VMgCaI6 in P312; rVV10; mean atomic volume: 36 A^3/atom
Rb2TeBr4I2 in C2/m; DFT-PBEsol; harmonic average of the effective mass of holes over crystal directions: 1.013 mₑ
Al4NiRhRu2 in Pmm2, under uniaxial strain of -3% in the [100] direction; r2SCAN+SOC (remark: doubtful: the average over energy may be far from the value at the Fermi level itself, and can even change the other way); density of states within about 0.2 eV of the Fermi energy: 0.221 states/eV per atom
Mo4WTa in P-3m1; DFT-PBEsol; density of states within about 0.2 eV of the Fermi energy: 0.466 states/eV per atom; VRH shear modulus G: 125.2 GPa; Hill Young's modulus E_H: 326.4 GPa; elastic constant C11: 436.1 GPa; elastic constant C12: 184.7 GPa; elastic constant C13: 206.7 GPa
AuNiCaSi2 in I-4m2; MS2; density of states within about 0.2 eV of the Fermi energy: 0.519 states/eV per atom
Cl in Cmce; rVV10; lowest zone-center optical phonon frequency (negative if imaginary): 47.70 cm-1
SnZrHf in I4mm; r2SCAN+SOC; mean atomic volume: 22 A^3/atom
ordered RhSn1.5Ge0.5 in Fmm2; DFT-r2SCAN; theoretical energy gap: 0.0 eV